Simulation summary

Calculations on the band of the antisymmetric P-H stretch of PH2 bonded to Si (one mode per cell) at the reacting site after the step PH3(g) → PH2* + H* (at an adatom and the nearest rest atom (bare Si and bare Si)) on clean Si(111)-2×2 with adatoms (1.5 nm² cell) with rev-vdW-DF2 (remark: the product may have lower forms) yield a harmonic wavenumber of 2269 cm-1.
With ωB97X-D3(BJ), we obtain for gaseous RuS3⁺ (doublet, rearranged, cation of: ruthenium trisulfide) a harmonic wavenumber (mode 1 of 6 in ascending order) of 122 cm-1, a harmonic wavenumber (mode 2 of 6 in ascending order) of 124 cm-1, a harmonic wavenumber (mode 3 of 6 in ascending order) of 323 cm-1, a harmonic wavenumber (mode 4 of 6 in ascending order) of 363 cm-1, a harmonic wavenumber (mode 5 of 6 in ascending order) of 586 cm-1 and a harmonic wavenumber (mode 6 of 6 in ascending order) of 690 cm-1.
With rev-vdW-DF2, we obtain for the band of the symmetric N-H stretch of weakly hydrogen-bonded NH2 bonded to Si (one mode per cell) at the reacting site after the step N-H* + SiH3(NiPr2) → N-SiH3* + HNiPr2 on β-Si3N4(0001) with 6.0 NH2 and 6.0 NH per nm² (1.5 nm² cell) (remark: such values missed their lab check in r2SCAN+rVV10; the product may have lower forms) a harmonic wavenumber of 3393 cm-1.
Calculations on a gain peak (mostly the Si-H stretch of SiH bonded to Ge and two Si) in the infrared difference spectrum (after less before, reacting groups only, field normal to the surface, 20 cm-1 line width) of the step SiH2Cl2(g) → SiHCl2* + H* (at the two atoms of one dimer (bare Si and bare Si)) on clean Si0.75Ge0.25(001)-2×1 (cell area 2.4 nm²) with r²SCAN+rVV10 (remark: the product may have lower forms) yield a harmonic wavenumber of 2162 cm-1.
With r²SCAN, we obtain for the point defect Oᵢ in wurtzite zinc oxide (P6₃mc) (charge 0, C1 but nearly Cs symmetry, local vibrational mode: the 4th highest of 4, in a phonon gap) (remark: its lab check passed, but had no case like this) a harmonic wavenumber of 308 cm-1, a harmonic wavenumber (¹⁸O in place of ¹⁶O at the defect's O) of 303 cm-1 and a harmonic wavenumber (¹⁸O in place of ¹⁶O at an O 1.47 Å from the defect's O) of 304 cm-1.
Calculations on the band of the skeletal bend at N bonded to two C and Hf (mixed with the skeletal bend at Hf bonded to five N; the lower in wavenumber of 2 such; one mode per cell) at the reacting site after the step N-H* + Hf(NEtMe)4 → N-Hf(NEtMe)3* + HNEtMe on α-cristobalite SiO2(101) with 4.9 NH2 per nm² (1.6 nm² cell) with rev-vdW-DF2 (remark: such values missed their lab check in r2SCAN+rVV10; one of several forms of this termination; the product may have lower forms; less sure, as it couples to atoms that were held) yield a harmonic wavenumber of 336 cm-1.
With GGA-PBEsol, we obtain for the band of the rock of CH3 bonded to Si (mixed with the antisymmetric Si-C stretch of CH3 bonded to Si; the 3rd highest in wavenumber of 3 such; 2 modes per cell) at the reacting site after the step O-H* + SiMe3(NMe2) → O-SiMe3* + HNMe2 on HfO₂(001) (monoclinic, hydroxylated, 7.6 bridging OH/nm²) (cell area 1.1 nm²) (remark: such values missed their lab check in r2SCAN+rVV10; the product may have lower forms) a harmonic wavenumber (intensity-weighted mean) of 650 cm-1.
With r²SCAN, we obtain for V_Si–Hᵢ in 4H-silicon carbide (4H polytype, charge -1, C3v symmetry, local vibrational mode: the 2nd highest of 3, a bend or wag of H across its bond to C, 2-fold degenerate) (remark: the ground state's spin is unsure) a harmonic wavenumber of 1031 cm-1 and a harmonic wavenumber (from the fewer displacements used to compare functionals) of 1033 cm-1.
Calculations on O_As–Si_Al in B3 aluminum arsenide (charge +1, C3v symmetry, local vibrational mode: the 3rd highest of 5, in a phonon gap) with PBEsol at r²SCAN's lattice (remark: its lab check passed, but had no case like this) yield a harmonic wavenumber (64-site cell, one k-point) of 248 cm-1.
With ωB97X-D3(BJ), we obtain for gaseous [LiF]2 (name: lithium fluoride dimer) a harmonic wavenumber (mode 1 of 6 in ascending order) of 294 cm-1, a harmonic wavenumber (mode 2 of 6 in ascending order) of 372 cm-1, a harmonic wavenumber (mode 3 of 6 in ascending order) of 564 cm-1, a harmonic wavenumber (mode 4 of 6 in ascending order) of 578 cm-1, a harmonic wavenumber (mode 5 of 6 in ascending order) of 675 cm-1 and a harmonic wavenumber (mode 6 of 6 in ascending order) of 680 cm-1.
Calculations on gaseous SnH2F⁺ (singlet, cation of: fluorodihydridotin) with ωB97X-D3(BJ) yield a harmonic wavenumber (mode 1 of 6 in ascending order) of 471 cm-1, a harmonic wavenumber (mode 2 of 6 in ascending order) of 603 cm-1, a harmonic wavenumber (mode 3 of 6 in ascending order) of 632 cm-1, a harmonic wavenumber (mode 4 of 6 in ascending order) of 723 cm-1, a harmonic wavenumber (mode 5 of 6 in ascending order) of 2069 cm-1 and a harmonic wavenumber (mode 6 of 6 in ascending order) of 2123 cm-1.
Calculations on C_O–V_O in monoclinic gallium oxide (charge +2, at a 3-fold site of O and a 4-fold site of O, C1 symmetry, local vibrational mode: the only one) with r²SCAN (remark: its lab check passed, but had no case like this; the structure may be metastable in r2SCAN; may lie within the host's longitudinal optical band) yield a harmonic wavenumber of 825 cm-1.